r2SCAN meta-GGA predicts that C incorporated on the O sublattice paired with the O vacancy in m-zirconium oxide (charge -2, on the O site with 4 Zr at 2.15 to 2.27 Å, atom: Zr with 5 O at 2.09 to 2.26 Å and 1 C at 2.14 Å, 2.1 Å from the defect) has a net Bader charge on Zr in the ground state of 2.29 e and a Bader charge difference Δq of Zr (defective minus pristine crystal) of -0.37 e.
r2SCAN meta-GGA gives the O vacancy paired with H in an interstitial position in monoclinic hafnium zirconate (space group Pc, No. 7) (polar orthorhombic phase, Hf and Zr in alternate (001) planes, charge -1, on the O site with 2 Hf at 2.13 to 2.25 Å and 2 Zr at 2.13 to 2.26 Å, atom: Zr with 1 H at 2.08 Å and 6 O at 2.13 to 2.26 Å, 2.0 Å from the defect) a net Bader charge on Zr in the ground state of 2.31 e and a Bader charge difference Δq of Zr (defective minus pristine crystal) of -0.36 e.